Computed values

We ran WC on the (110) face of tetragonal NiBiO4 (space group I4_1md, #109) (t_film = 7.1 Å) and found that its net magnetic moment is 0.15 μB per atom.

We ran MS1 on tetragonal AgFeRh4Al2 (space group P4/mmm, #123) and found that its net magnetic moment is 0.58 μB per atom.

When the (010) face of orthorhombic CrZrTaC3 (space group Imm2, #44) (t_film = 8.9 Å) is calculated with DFT (r2SCAN), the net magnetic moment is 0.39 μB per atom.

When trigonal BaV2CoO8 (space group P-3, #147) is calculated with DFT (LDA), the net magnetic moment is 0.08 μB per atom.

When a 2D slab of triclinic AuCoF6 (space group P-1, #2) (2 layers thick) is calculated with rMS-RPBEl, the net magnetic moment is 0.50 μB per atom.

When the (010) face of orthorhombic ErSeO3Cl (space group Pnma, #62) (t_film = 10.4 Å) is calculated with HSEsol, the net magnetic moment is 0.50 μB per atom.

We ran r2SCAN+rVV10 on the (100) face of monoclinic Ba2MnB2O6 (space group C2/m, #12) (t_film = 12.5 Å) (remark: not the ground state) and found that its net magnetic moment is 0.45 μB per atom.

We ran LDA+U on orthorhombic VOCl (vanadium oxymonochloride) (space group Pmmn, #59) and found that its net magnetic moment is 0.67 μB per atom.

When the (100) surface of CsCuF3 (space group P4/mbm) (6.4 Å film) is calculated with PBEsol+SOC, the net magnetic moment is 0.04 μB per atom.

In the lab, CoPt (tetragonal, P4/mmm) shows a saturation moment per atom of 1.18 μB. We ran BEEF-vdW on CoPt (space group P21/m) and found that its net magnetic moment is 1.15 μB per atom.

We ran r2SCAN+rVV10 on a 2D slab of trigonal Ta2NiS4 (space group P-3m1, #164) (layer count 1) (remark: doubtful: differences from other cells or methods may come from unequal k-meshes, smearings or other settings) and found that its net magnetic moment is 0.18 μB per atom.

When a (11-20) thin film of BaPdAs (~9 Å thick, outermost Pd replaced by Co) is calculated with hybrid DFT (HSE06), the net magnetic moment is 0.40 μB per atom.

When the (100) face of monoclinic InMnF3 (space group C2/m, #12) (t_film = 10.8 Å) is calculated with HISS (remark: not the ground state), the net magnetic moment is 1.00 μB per atom.

We ran DFT (LDA) on the (100) face of tetragonal CoNi2Cu (space group I4/mmm, #139) (t_film = 7.0 Å) and found that its net magnetic moment is 0.71 μB per atom.

We ran DFT-PBEsol on orthorhombic Mn2Co2Ni2Au2N (space group Fmmm, #69) and found that its net magnetic moment is 1.02 μB per atom.

When the (100) surface of FePdP (space group P4/nmm) (10.8 Å film) is calculated with hybrid DFT (HSE06), the net magnetic moment is 0.75 μB per atom.